Simulation summary

iodine-passivated Si(100)-2×1 surface with one iodine atom on each dimer atom, etch step (*Si)2(*SiI)SiI + NH3(g) → (*Si)2(*SiI)Si(NH2) + HI(g) (NH3 replacing I), 1.18 nm² cell
functional: rev-vdW-DF2//r2SCAN+rVV10
remark: r2SCAN+rVV10 missed its lab check on barriers; a higher saddle may lie on the way; includes the strain of a crowded layer
activation energy E_a with respect to the adsorbed reactant state: 0.65 eV
saddle-point energy relative to the separated-reactant asymptote: 0.49 eV
E_a,rev (from an intermediate): 0.76 eV

hexagonal tantalum mononitride (TaN) in #187, WC-type structure, in tension along [2-1-13], other stresses relaxed
functional: r²SCAN
lowest phonon frequency at 10% tensile strain (small-supercell wavevectors, translational modes excluded, negative if imaginary): 3.47 THz
lowest phonon frequency at 12.5% tensile strain (small-supercell wavevectors, translational modes excluded, negative if imaginary): 2.70 THz

interstitial H near the interface of HfO2 on In-terminated InAs(001), 1.8 Å into the InAs from interface 1, the upper cation-terminated (001) face of InAs against HfO2, bonded to 1 O at charge +1, bonded to 1 In at charge -1
functional: HISS
remark: one site in one model; a metastable level in HSE06; the same calculation in HSE06 missed its lab check
(0/-1) charge transition level above the VBM of InAs: 0.43 eV

amorphous In-Zn oxide (In:Zn = 1:2), O atom (bonded to 2 In and 2 Zn at 1.96 to 2.25 Å), defect-free, quenched sample 5
functional: r²SCAN
remark: such values missed their lab check; a learned potential made the glass
¹⁷O quadrupole coupling C_Q (eQV_zz/h): -3.58 MHz
electric field gradient asymmetry parameter: 0.57

amorphous InGaZnO4 with a surface OH density of 6.9 nm⁻², band of the bend of OH bonded to Ga (mixed with the bend of OH bonded to two Zn; one mode per cell) at the reacting site before the step O-SiH2(NEt2)* + H2O → O-SiH2(OH)* + HNEt2 (earlier: SiH2(NEt2)2 binds at O-H and loses NEt2 as HNEt2), 1.2 nm² cell
functional: r2SCAN+rVV10
remark: not checked against measurements; one small patch, and a learned potential made the glass
absolute IR intensity A per cell (E-field perpendicular to the surface): 5.6 km/mol

hydroxylated monoclinic HfO2(-111) surface (2.3 terminal OH/nm², 2.3 bridging OH/nm²), O atom (bonded to C; O-C 1.14 Å; one of 2 alike) of intact adsorbed Cr(CO)6, coverage 0.76 per nm²
functional: r2SCAN ΔSCF on r2SCAN+rVV10 geometries
remark: its lab check passed, but had no case like this; a bond of the surface opens; less sure, as electrons probably drifted into a level that the hole pulls down
E_B(O 1s) (adsorbate-free surface E_vac = 0, calibrated to one experimental line): 538.48 eV
O 1s core-level shift with respect to the substrate line: 3.27 eV
final-state term of ΔE_B(O 1s) relative to the substrate peak: 0.83 eV

CH3OH* → CH2OH* + H* on Mo(321) already carrying 10.8 × 10¹⁴ F adatoms/cm², 1.11 nm² cell
functional: RPBE//rev-vdW-DF2
remark: not checked against measurements
energy of reaction with all species adsorbed separately: 0.78 eV

gaseous InCl3(NHMe2), name: trichloro(dimethylamine)indium
functional: G0W0@ωB97X-D3(BJ)//ωB97X-D3(BJ)
negative of the energy of occupied level 1 relative to vacuum, counted from the highest, degenerate levels grouped: 11.3 eV

adsorbed Pd6 cluster on the basal plane of monolayer 1T-PtSe2, lowest form found, unreacted with the surface
functional: r2SCAN+rVV10
remark: this method missed its lab check; rests on an intact structure that is metastable against reacting with the surface; this method wrongly makes the bulk metal magnetic
formation energy per atom relative to the bulk metal: 1.33 eV

MFM capacitor at 0 V (ferroelectric: Pca21 HfO2 (001), both electrodes: Si-terminated MoSi2 (001)), 8 cation planes thick, tetragonal MoSi2 strained to fit the film, abrupt single-domain model, polarization counted from cubic fluorite
functional: r2SCAN+rVV10
remark: this method missed its lab check; includes any change in the interface's bonding
change in electron barrier height on polarisation reversal (pointing away from the electrode minus towards it): -0.95 eV
λ_eff of the electrode/film interface: -0.065 Å

cubic gold (Au) in #225, freestanding 0.71 nm (111) film, 3 atomic layers, with 6.8 N atoms/nm² adsorbed in an ordered layer on the top face, 300 K, current along [10-1]
functional: PBEsol + non-self-consistent spin-orbit coupling on rescaled r2SCAN geometries
remark: not checked against measurements
ballistic-limit G/W: 4.79 G₀/nm
area-specific ballistic conductance G_bal/A: 0.525 ×10¹⁵ S/m²
ballistic conductance per unit area relative to bulk: 0.573
σ/σ_bulk in the constant relaxation time approximation with τ = τ_bulk: 0.338
fraction of the adsorbate-free film's ballistic conductance along the same lattice direction: 0.524

a-SiO2 surface model carrying 1.4 free OH per square nanometre, one impact of a neutral 25 eV Kr atom, incident along the normal, on a line that passes 0.34 Å from O 0.6 Å below the top and 1.46 Å from Si 1.2 Å below the top, slab at 0 K, depths below the host's highest atom, negative above it
functional: r2SCAN molecular dynamics
remark: the total energy wasn't well conserved; one trajectory, not a mean; a learned potential made the glass
kinetic energy of the substrate at t = 59.7 fs: 7.26 eV
kinetic energy of the substrate at t = 79.2 fs: 6.48 eV
kinetic energy of the substrate at t = 149.7 fs: 8.82 eV
kinetic energy of the substrate at t = 250.2 fs: 8.49 eV
kinetic energy of the substrate at t = 398.7 fs: 6.12 eV
kinetic energy of the substrate at t = 560.7 fs: 4.39 eV